| Compound | Case | Method | Remark | Result |
|---|---|---|---|---|
| cubic La (100)/monoclinic HfZrO$_4$ (001) [ferroelectric hafnia (100)] interface | - | r²SCAN+rVV10 with HSE06 band edges | this method failed a lab check: a barrier's change between two metals on one substrate | electron barrier 1.25 eV; hole barrier 4.47 eV |
| TaN (10$\bar{1}$1) (P$\bar{6}$2m)/cubic Cu$_3$TaSe$_4$ (110) interface | - | r²SCAN+rVV10 with HSE06 band edges | this method failed a lab check: a barrier's change between two metals on one substrate | electron barrier 1.24 eV; hole barrier 1.15 eV |
| B_Ge or B_Si at the Ge/Si$_{0.25}$Ge$_{0.75}$(001) heterointerface | impurity sheet density 1.59×10¹⁴ cm⁻² | HSE06 | the alloy is an ordered stand-in | segregation energy (from the interior of Si0.25Ge0.75) -0.09 eV; segregation energy (from the interior of Ge) 0.02 eV; partition energy (inside Ge less inside Si0.25Ge0.75) -0.11 eV |
| amorphous ZrO$_2$ with a crystalline Mo$_3$WC$_4$ overlayer, interfacial oxygen 7 nm⁻² | - | r2SCAN | a learned potential made the glass; this method failed its lab check | effective work function 4.436 eV |